Computed values

- PtSe₂, atomically thin sheet, uniaxial strain of -1.2% in the sheet plane, transverse to the shortest primitive vector: PET-OMat-S (machine-learned potential) energy relative to the unstrained cell 0.982 meV/atom, uniaxial stress, positive in tension -0.649 N/m
- monoclinic Sc₅GaN₆ (#12), under +1.5% shear between [001] and [010]: SevenNet-0 (machine-learned potential) energy relative to the unstrained cell 0.803 meV/atom, shear stress 1.537 GPa
- cubic Ti₂Ni (#227), under uniaxial strain of +2.4% in the [001] direction: PET-MAD-S 1.6 (machine-learned potential) energy relative to the unstrained cell 2.026 meV/atom, uniaxial stress, positive in tension 1.858 GPa
- rhombohedral ordered BaS₀.₅Te₀.₅ (#166), +0.75% biaxial strain parallel to (0001): r²SCAN energy relative to the unstrained cell 0.671 meV/atom, mean in-plane stress, positive in tension 0.432 GPa